DFT results

crystal	space group	case	theory	remark	result
BaCdOS	P6_3mc, hexagonal	-	PBEsol+U	-	minimum optical phonon frequency ω_min at the Γ point (imaginary modes negative) 46.69 cm-1; average electronic part of the relative permittivity 5.169; directionally averaged long-wavelength refractive index 2.273; optical anisotropy Δn (ne − no) -0.216
SrAgAl6	P4/mmm, tetragonal	-	PET-OMat-S (machine-learned potential)	-	minimum optical phonon frequency ω_min at the Γ point (imaginary modes negative) 40.37 cm-1
spinel MgV2O4	Fd-3m, cubic	(001) plane strained biaxially by +3%, remaining dimensions unchanged	DFT-PBEsol	not the ground state	minimum optical phonon frequency ω_min at the Γ point (imaginary modes negative) -69.30 cm-1
Sc5Nb2O12	C2/m, monoclinic	-1% (100) biaxial strain	DFT-PBEsol	-	minimum optical phonon frequency ω_min at the Γ point (imaginary modes negative) 89.55 cm-1
SiGe2	P-3m1, trigonal	-	DFT-PBEsol	-	minimum optical phonon frequency ω_min at the Γ point (imaginary modes negative) 60.24 cm-1; isotropic average of the lattice thermal conductivity tensor at 300 K 45.11 W m⁻¹ K⁻¹; lattice thermal conductivity perpendicular to the c axis at 300 K 49.25 W m⁻¹ K⁻¹; κL along the c axis at 300 K 36.84 W m⁻¹ K⁻¹; mean κ_lat of the monoisotopic crystal at T = 300 K 50.35 W m⁻¹ K⁻¹
ordered HgS0.75Se0.125Te0.125	R3m, rhombohedral	-	DFT-r2SCAN	-	minimum optical phonon frequency ω_min at the Γ point (imaginary modes negative) 11.14 cm-1
HfZrMo4	F-43m	-	DFT-r2SCAN	-	minimum optical phonon frequency ω_min at the Γ point (imaginary modes negative) 139.8 cm-1
AgPtNiZn	I-4m2	-	PET-OMat-S (machine-learned potential)	-	minimum optical phonon frequency ω_min at the Γ point (imaginary modes negative) 128.8 cm-1
ordered In0.8Ga0.2As0.2Sb0.8	R3m, rhombohedral	at 3 gigapascals	DFT-r2SCAN	-	minimum optical phonon frequency ω_min at the Γ point (imaginary modes negative) 25.85 cm-1
Ga3N2P	I-4m2	-	DFT (LDA)	-	minimum optical phonon frequency ω_min at the Γ point (imaginary modes negative) 110.1 cm-1
MoV2TaC4	R3m	-	PET-OMat-S (machine-learned potential)	-	minimum optical phonon frequency ω_min at the Γ point (imaginary modes negative) 75.75 cm-1
ordered SrAgP0.5As0.5	P-6m2, hexagonal	-	optB86b-vdW	-	minimum optical phonon frequency ω_min at the Γ point (imaginary modes negative) 58.03 cm-1
Hg2Ge2N3As	C2	-	DFT-PBEsol	-	minimum optical phonon frequency ω_min at the Γ point (imaginary modes negative) 38.57 cm-1
LiTiRuBi	F-43m	-	DFT-PBEsol	-	minimum optical phonon frequency ω_min at the Γ point (imaginary modes negative) 171.2 cm-1; optical anisotropy Δn (ne − no) 0.000
Ca3In2Al	Cmmm	-	DFT-HSE06	-	minimum optical phonon frequency ω_min at the Γ point (imaginary modes negative) 32.09 cm-1
1T-silicon ditelluride	P-3m1, trigonal	-	rVV10	-	minimum optical phonon frequency ω_min at the Γ point (imaginary modes negative) 77.14 cm-1